Formula	Symmetry	System	Theory	Remark	Result
β-Ga2O3	C2/m	In on Ga's site next to a vacancy of Ga, charge -3, on the Ga site with 4 O at 1.84 to 1.87 Å, the Ga site with 4 O at 1.84 to 1.87 Å, the Ga site with 4 O at 1.84 to 1.87 Å and the Ga site with 6 O at 1.94 to 2.08 Å	r²SCAN	such values missed their lab check	mean initial-state O 1s binding energy shift of 2 atoms at 3.4 Å from the defect centre, relative to the pristine crystal -1.44 eV; initial-state O 1s BE shift vs. pristine bulk (one atom, 3.9 Å from defect center) -0.81 eV; initial-state O 1s BE shift vs. pristine bulk (one atom, 5.0 Å from defect center) -2.45 eV; initial-state O 1s BE shift vs. pristine bulk (one atom, 5.5 Å from defect center) -2.11 eV
monoclinic HfO2	P21/c	yttrium–vacancy defect pair (Y_Hf–V_O), charge +1, on the O site with 3 Hf at 2.04 to 2.14 Å	r²SCAN	such values missed their lab check	initial-state O 1s BE shift vs. pristine bulk (one atom, 2.1 Å from defect center) 0.22 eV; initial-state O 1s BE shift vs. pristine bulk (one atom, 2.3 Å from defect center) -0.17 eV; initial-state O 1s BE shift vs. pristine bulk (one atom, 2.4 Å from defect center) -0.02 eV; initial-state O 1s BE shift vs. pristine bulk (one atom, 2.5 Å from defect center) 0.02 eV; initial-state O 1s BE shift vs. pristine bulk (one atom, 2.8 Å from defect center) 0.55 eV; initial-state ΔBE(O 1s) w.r.t. perfect crystal (one atom at r = 3.1 Å from defect center, 3rd highest value of 3 site types at this r) 0.02 eV
hexagonal GeO2	-	aluminum–phosphorus defect pair (Al_Ge–P_Ge), charge 0	r²SCAN	such values missed their lab check	initial-state O 1s BE shift vs. pristine bulk (one atom, 0.6 Å from defect center) -0.04 eV; initial-state O 1s BE shift vs. pristine bulk (one atom, 2.1 Å from defect center) 0.83 eV; initial-state O 1s BE shift vs. pristine bulk (one atom, 2.3 Å from defect center) -1.28 eV; initial-state O 1s BE shift vs. pristine bulk (one atom, 2.6 Å from defect center) 0.90 eV; initial-state O 1s BE shift vs. pristine bulk (one atom, 2.7 Å from defect center) -1.26 eV; initial-state O 1s BE shift vs. pristine bulk (one atom, 2.8 Å from defect center) 0.90 eV
m-ZrO2	-	niobium–vacancy defect pair (Nb_Zr–V_Zr), charge -3	r²SCAN	such values missed their lab check	initial-state O 1s BE shift vs. pristine bulk (one atom, 3.2 Å from defect center) -1.04 eV; initial-state O 1s BE shift vs. pristine bulk (one atom, 3.3 Å from defect center) -0.63 eV; O 1s binding energy shift from the defect-free crystal in the initial-state approximation, for one atom 3.5 Å from the defect centre (lower value of 2 site types at this distance) -1.10 eV; initial-state O 1s core-level binding energy shift relative to the pristine crystal for an atom 3.5 Å from the defect center (higher value of 2 inequivalent site types at that distance) -0.52 eV; initial-state O 1s BE shift vs. pristine bulk (one atom, 3.9 Å from defect center) -0.44 eV; initial-state O 1s BE shift vs. pristine bulk (one atom, 4.0 Å from defect center) -1.11 eV
ZrSiO4	I41/amd	phosphorus–vacancy defect pair (P_Si–V_O), charge -3	r²SCAN	such values missed their lab check	initial-state O 1s BE shift vs. pristine bulk (one atom, 1.5 Å from defect center) -0.60 eV; O 1s binding energy shift from the defect-free crystal in the initial-state approximation, for one atom 2.1 Å from the defect centre (lower value of 2 site types at this distance) -2.21 eV; initial-state O 1s core-level binding energy shift relative to the pristine crystal for an atom 2.1 Å from the defect center (higher value of 2 inequivalent site types at that distance) -2.04 eV; mean initial-state O 1s binding energy shift of 2 atoms at 3.2 Å from the defect centre, relative to the pristine crystal -0.81 eV; initial-state O 1s BE shift vs. pristine bulk (one atom, 3.3 Å from defect center) -0.68 eV; initial-state Si 2p BE shift vs. pristine bulk (one atom, 3.4 Å from defect center) -0.78 eV
cubic Y2O3	-	germanium–vacancy defect pair (Ge_Y–V_O), charge -1, on the Y site with 6 O at 2.25 to 2.33 Å	r²SCAN	such values missed their lab check	initial-state O 1s BE shift vs. pristine bulk (one atom, 3.7 Å from defect center) -0.05 eV; initial-state O 1s BE shift vs. pristine bulk (one atom, 4.6 Å from defect center) -0.20 eV; initial-state O 1s BE shift vs. pristine bulk (one atom, 5.7 Å from defect center) -0.45 eV
α-Al2O3	R-3c	Si on Al's site next to interstitial O, charge -3	r²SCAN	such values missed their lab check	initial-state O 1s BE shift vs. pristine bulk (one atom, 0.2 Å from defect center) -1.69 eV; initial-state O 1s BE shift vs. pristine bulk (one atom, 2.1 Å from defect center) -1.16 eV; O 1s binding energy shift from the defect-free crystal in the initial-state approximation, for one atom 2.2 Å from the defect centre (lower value of 2 site types at this distance) -2.51 eV; initial-state O 1s core-level binding energy shift relative to the pristine crystal for an atom 2.2 Å from the defect center (higher value of 2 inequivalent site types at that distance) -1.91 eV; initial-state O 1s BE shift vs. pristine bulk (one atom, 2.5 Å from defect center) -2.28 eV; O 1s binding energy shift from the defect-free crystal in the initial-state approximation, for one atom 3.5 Å from the defect centre (lower value of 2 site types at this distance) -1.02 eV
MgO	Fm-3m	B on Mg's site next to Ga on Mg's site, charge 0	r²SCAN	such values missed their lab check	mean initial-state O 1s binding energy shift of 2 atoms at 1.4 Å from the defect centre, relative to the pristine crystal 1.17 eV; initial-state O 1s BE shift vs. pristine bulk (one atom, 2.6 Å from defect center) 0.38 eV; initial-state O 1s BE shift vs. pristine bulk (one atom, 2.7 Å from defect center) -0.08 eV; O 1s binding energy shift from the defect-free crystal in the initial-state approximation, for one atom 2.8 Å from the defect centre (lower value of 2 site types at this distance) -0.83 eV; initial-state O 1s core-level binding energy shift relative to the pristine crystal for an atom 2.8 Å from the defect center (higher value of 2 inequivalent site types at that distance) -0.71 eV; mean initial-state O 1s binding energy shift of 2 atoms at 3.3 Å from the defect centre, relative to the pristine crystal 1.27 eV
bixbyite In2O3	-	hafnium–fluorine defect pair (Hf_In–F_i), charge 0, on the In site with 6 O at 2.13 to 2.23 Å	r²SCAN	such values missed their lab check	O 1s binding energy shift from the defect-free crystal in the initial-state approximation, for one atom 2.0 Å from the defect centre (lower value of 2 site types at this distance) -0.60 eV; initial-state O 1s core-level binding energy shift relative to the pristine crystal for an atom 2.0 Å from the defect center (higher value of 2 inequivalent site types at that distance) -0.24 eV; initial-state O 1s BE shift vs. pristine bulk (one atom, 2.1 Å from defect center) -0.02 eV; initial-state O 1s BE shift vs. pristine bulk (one atom, 2.5 Å from defect center) 0.00 eV; initial-state O 1s BE shift vs. pristine bulk (one atom, 3.0 Å from defect center) 0.02 eV; O 1s binding energy shift from the defect-free crystal in the initial-state approximation, for one atom 3.2 Å from the defect centre (lower value of 2 site types at this distance) -0.05 eV